Calculated properties

r2SCAN+rVV10 gives AgBaErSe3 in Cmcm (300 K) a lattice contribution to the thermal conductivity of 1.7 W/m-K, a κL (isotopically pure) of 1.8 W/m-K, a lattice thermal conductivity at a crystallite size of 100 nm of 1.3 W/m-K, a phonon thermal diffusivity Dph of 1.1 mm²/s, a CV per unit volume of 1.53 MJ/(m³ K) and a heat-capacity-weighted anharmonic phonon linewidth as a percentage of frequency of 2.2.
r2SCAN+U predicts that CaMn2F6 in P42/mnm has an enthalpy of formation of -3.36 eV per atom.